Simulation summary

Crystal, Space group, System, Theory, Remark, Result
zinc telluride, -, uniaxial [110] strain of -3%, PBE, -, lowest ω_opt(Γ) (< 0 if imaginary) 169.2 cm-1
zinc metasilicate, R32, -, LDA, -, lowest ω_opt(Γ) (< 0 if imaginary) 94.50 cm-1
HgPbSTe, R3m, -, r2SCAN, doubtful: this method may have relaxed the cell to another structure than the given one, lowest ω_opt(Γ) (< 0 if imaginary) 30.09 cm-1
palladium silicide, I4/mmm, -, LDA, -, lowest ω_opt(Γ) (< 0 if imaginary) 168.5 cm-1
titanium nitride fluoride, F-43m, at the lattice parameters of HfNF, PBE+U, -, lowest ω_opt(Γ) (< 0 if imaginary) 166.1 cm-1
YInGa6N8, C2/m, -, SevenNet-0 (machine-learned potential), -, lowest ω_opt(Γ) (< 0 if imaginary) -230.0 cm-1
PbMg2N2, P-3m1, on the lattice of CaMg2N2, PBE, -, lowest ω_opt(Γ) (< 0 if imaginary) 89.65 cm-1
C11b HfPd2, -, -, r2SCAN, -, lowest ω_opt(Γ) (< 0 if imaginary) 133.4 cm-1
lead sulfate, Pmn21, -, SevenNet-0 (machine-learned potential), -, lowest ω_opt(Γ) (< 0 if imaginary) 32.58 cm-1
lithium thiogallate, P-3m1, "+3% (0001) biaxial strain, out-of-plane dimension fixed", PBEsol, -, lowest ω_opt(Γ) (< 0 if imaginary) 121.9 cm-1; ⟨ε∞⟩ 7.480; polarization-averaged long-wavelength refractive index 2.735
NaLaHf2O6, Amm2, -, SevenNet-0 (machine-learned potential), -, lowest ω_opt(Γ) (< 0 if imaginary) -37.29 cm-1
Pb2AlTaO6, Fm-3m, -, MACE-MPA-0 (machine-learned potential), -, lowest ω_opt(Γ) (< 0 if imaginary) 20.44 cm-1